DFT results

Q: What does r2SCAN+rVV10 give for ordered Ba$_{0.5}$Sr$_{0.5}$S (R-3m)?
A: The shear modulus is 30.4 GPa, the E-modulus is 75.8 GPa, the transverse contraction ratio is 0.25, the mass density is 4.02 g/cm^3, the bulk modulus of elasticity is 50.0 GPa and the universal anisotropy is 0.77.

Q: What does DFT (r2SCAN) give for Zr$_2$FeAg (P4/mmm)?
A: The interband ε$_2$ at 0.5 eV is 76, the interband ε$_2$ at 0.75 eV is 49, the interband ε$_2$ at 1 eV is 32, the interband ε$_2$ at 1.25 eV is 26, the interband ε$_2$ at 1.5 eV is 18 and the interband ε$_2$ at 2 eV is 17.